Computed values

| crystal | symmetry | theory | ΔHf [eV atom⁻¹] |
|---|---|---|---|
| MgZr | P4/nmm | DFT (r2SCAN) | -0.03 |
| Mg4Sn3GeN8 | P1 | PET-OMAD-S (machine-learned potential) | -0.52 |